First-principles data

Within PBEsol, intermetallic PdNi₆Cu₂Sn₃ (space group P-3m1, #164) (at 4.5 GPa) is found to have a D(E) averaged from about 0.4 eV below to about 0.4 eV above EF of 0.545 states/eV per atom.
CoNb₃S₆ (cobalt niobium sulfide) (space group P6₃22, #182) was studied in TPSS, where its D(E) averaged from about 0.4 eV below to about 0.4 eV above EF equals 0.458 states/eV per atom.
Within PBE+D3(BJ), Nb₂SSe₃ (space group P-6m2, #187) (remark: doubtful) is found to have a D(E) averaged from about 0.4 eV below to about 0.4 eV above EF of 0.714 states/eV per atom.
Within PBE, Ti₂IrNiSi₂ (titanium iridium nickel silicide) (space group P2₁/m, #11) is found to have a D(E) averaged from about 0.4 eV below to about 0.4 eV above EF of 0.674 states/eV per atom, an arithmetic mean of the Voigt and Reuss shear moduli of 97.81 GPa and a Young's modulus (Voigt–Reuss–Hill average) of 250.2 GPa.
intermetallic Rb₄Au₇Sn₂ (space group R-3m, #166) (ε_[0001] = +0.75%, uniaxial) was studied in r2SCAN+D3(BJ), where its D(E) averaged from about 0.4 eV below to about 0.4 eV above EF equals 0.244 states/eV per atom.
Within PBEsol, MnS₂ (manganese sulfide) (space group Pnma, #62) (+1.6% equibiaxial strain in (001)) is found to have a D(E) averaged from about 0.4 eV below to about 0.4 eV above EF of 0.453 states/eV per atom, a maximum site-projected spin moment of 2.178 μB, a ΔE vs. the undeformed cell of 3.872 meV per atom and a half-trace of the in-plane stress tensor (compression negative) of 2.498 GPa. In experiments on unstrained MnS2 (pyrite, Pa-3), the ordered moment is 5 μB (for Mn).
intermetallic MnFePt₆ (space group I4/mmm, #139) was studied in r2SCAN, where its D(E) averaged from about 0.4 eV below to about 0.4 eV above EF equals 0.735 states/eV per atom and its maximum site-projected spin moment equals 4.059 μB.
Mo₃SnSe₈ (molybdenum tin selenide) (space group Pmm2, #25) (keeping the Mo₃SnS₈ lattice) was studied in PBE, where its D(E) averaged from about 0.4 eV below to about 0.4 eV above EF equals 0.293 states/eV per atom.